Calculated properties

At the r2SCAN level, ZrNbGa in I4/mmm, no. 139 shows an E_form of -0.51 eV per atom. According to r2SCAN+rVV10, Na2GeS3 in P21/c, no. 14 has a total magnetic moment per atom of 0.00 μB per atom. At the HSE06 level, YCuS2 in P63/mmc, no. 194 shows a theoretical bandgap of 2.87 eV. At the r2SCAN+rVV10 level, Y3AuO in Pnma shows a volume of 21.0 Å³ per atom. At the r2SCAN level, CaAu2Si2 in I4/mmm, no. 139 shows an E_form of -0.51 eV per atom. According to r2SCAN+rVV10, Ag2HgSiSe2S2 in Pmn21 has an E_form of -0.35 eV per atom. At the r2SCAN level, VIr2 in I41/amd, no. 141 shows a largest site-resolved magnetic moment of 0.55 μB, a magnetization of 0.12 T, an absolute spin polarisation at the Fermi level of 44 % and an E(lowest non-FM order) − E(FM) of 10 meV per magnetic atom. At the r2SCAN level, SrCuGe3 in I4mm shows an E_form of -0.34 eV per atom. According to r2SCAN+rVV10, La2O2Te in P-3m1 has a B0 of 89 GPa. At the r2SCAN+rVV10 level, the (20-21) face of MoSn2 in P6222, no. 180 shows a WF of 4.42 eV. At the time-dependent r2SCAN level, PuNiC2 in Amm2 shows an energy loss at the strongest EEL peak by time-dependent density functional theory of 32.9 eV. According to HSE06, scheelite holmium(III) arsenate (remark: 4f levels left out) has a theoretical bandgap of 6.10 eV. According to r2SCAN+rVV10, Ag2Ga2TeS3 in C2, no. 5 has a theoretical bandgap of 1.32 eV. At the HSE06 level, potassium orthostannate (K4SnO4) in P-1, no. 2 shows a phonon thermal conductivity along a at 300 K from the BTE with HSE06 force constants of 1.37 W m-1 K-1, a κ_lat along the b axis at 300 K from the phonon Boltzmann equation in HSE06 of 1.27 W m-1 K-1, a lattice part of the thermal conductivity parallel to c at 300 K (Boltzmann transport theory, HSE06 hybrid DFT) of 1.33 W m-1 K-1, a phonon mean free path at 50% cumulative lattice thermal conductivity at 300 K (BTE, HSE06) of 11.4 nm, an average lattice thermal conductivity without isotope scattering at 300 K from the Boltzmann transport equation using HSE06 of 1.32 W m-1 K-1 and a fractional four-phonon scattering rate Γ4/Γ_tot of heat-carrying phonons at 300 K from the HSE06 Boltzmann transport equation (BTE) of 13.0 %. According to r2SCAN, half-Heusler DyNiBi has an E_form of -0.77 eV per atom. At the r2SCAN level, Ba5In6O14 in Cmc21 shows a shear modulus of 15 GPa and an E of 43 GPa. At the r2SCAN, with independent particles level, ZrNb2C3 in P-3m1, no. 164 shows a film extinction coefficient at 365 nm of 1.89 and a film refractive index at 365 nm of 3.87. According to r2SCAN, Ti6ON in P-31c, no. 163 has a D_calc of 4.84 g/cm³, an energy relative to the most stable decomposition products of 17 meV per atom, an E_coh of 5.77 eV per atom and an electronic DOS g(EF) of 0.48 per eV per atom. At the a calculation of effective masses (r2SCAN on HSE06's structure, without spin-orbit coupling) level, ZrNbO4F in Pmma, no. 51 shows a vertical energy spacing from the valence band edge to the next band below of 0.61 eV. According to Boltzmann equation in r2SCAN, half-Heusler ZrNiSn in F-43m has a Wigner coherence term as a fraction of the total lattice thermal conductivity at 300 K (r2SCAN, Boltzmann transport) of 0.68 %, a highest-to-lowest directional ratio of lattice thermal conductivity κl at 300 K obtained by solving the BTE with r2SCAN force constants of 1.00, a 300 K lattice thermal conductivity (LTC) in the lowest-κ direction from r2SCAN Boltzmann transport calculations of 17.87 W m-1 K-1, an average frequency-normalised phonon linewidth at 300 K (Boltzmann transport, r2SCAN) of 0.53 % and a mean phonon thermal conductivity at 300 K calculated with the r2SCAN functional of 17.9 W m-1 K-1. Measurements on it find a thermal conductivity of 10 W/(m K) (half-Heusler, lattice part, approximate). At the r2SCAN level, the (102) face of ordered Hf0.5Zr0.5O2 in P21, no. 4 shows a γ_surf of 1.50 J m⁻². At the r2SCAN+rVV10 level, the (11-1) face of arsenopyrite-type RuSbTe in P21/c, no. 14 shows a γ_surf of 1.39 J m⁻². According to r2SCAN, the (10-1) face of Th2Cu7Ga3 in P2/m, no. 10 has a γ_surf of 1.46 J m⁻². According to r2SCAN, La2RhAu in P21/m, no. 11 has a width of the photon-energy interval showing hyperbolic behaviour of 0.00 eV, a C*ab of 2, a L* of 76, an a* (redness/greenness) of -1, a colour coordinate b* of -2 and a minimum plasma frequency over polarization directions of 3.54 eV. At the r2SCAN level, InHf4N3 in P63/mmc, no. 194 shows a volume of 14.1 Å³ per atom. At the Boltzmann equation in r2SCAN, with S's mass set to 79 level, Al2SiS in I-42d, no. 122 (temperature: 300, mass of: S, mass: 79.0) shows a share of κ_lat due to interband phonon tunnelling at 300 K (r2SCAN, Boltzmann equation, mass substitution on one element) of 0.78 %, a 4-phonon to total scattering rate ratio τ_4ph⁻¹/τ_tot⁻¹ for heat-carrying modes with one element's mass rescaled (phonon BTE, r2SCAN, 300 K) of 7.5 %, a mean free path above which phonons carry half of the heat at 300 K (Boltzmann transport equation, r²SCAN, altered mass for one element) of 98.9 nm, a r2SCAN phonon thermal conductivity in the a direction at 300 K from Boltzmann transport theory with one element's mass artificially altered of 20.25 W m-1 K-1, a phonon thermal conductivity along the b axis at T = 300 K from r²SCAN Boltzmann transport calculations with the mass of one atomic species modified of 20.25 W m-1 K-1 and a r²SCAN Boltzmann transport lattice thermal conductivity κ_lat along c at 300 K with an artificial mass for one element of 19.01 W m-1 K-1. At the PBE0 level, ordered Mg0.75Zn0.25O in Pm-3m, no. 221 shows a bandgap calculated with the PBE0 hybrid functional of 4.95 eV. At the HSE06 level, La2CuInS5 in Pnma, no. 62 shows a theoretical Eg^dir of 1.96 eV, a D_calc of 5.29 g/cm³ and an energy relative to the most stable decomposition products of 4 meV per atom. According to PBEsol, the (010) face of double perovskite lanthanum zinc titanate has a γ_surf of 1.05 J m⁻². At the r2SCAN level, BaSrHfNbO6 in F-43m, no. 216 shows a D_calc of 7.09 g/cm³, an energy relative to the most stable decomposition products of 54 meV per atom, an E_coh of 6.70 eV per atom and an electronic DOS g(EF) of 0.24 per eV per atom. According to HSE06, Cd2BeO3 in Cmc21, no. 36 has a theoretical Eg^dir of 2.41 eV, a theoretical band gap in the presence of spin-orbit coupling of 2.19 eV, a D_calc of 6.47 g/cm³ and an energy relative to the most stable decomposition products of 60 meV per atom. According to r2SCAN+rVV10, La3PbN in Pm-3m has a D_calc of 7.96 g/cm³, an energy relative to the most stable decomposition products of -40 meV per atom, an E_coh of 5.25 eV per atom and an electronic DOS g(EF) of 0.63 per eV per atom.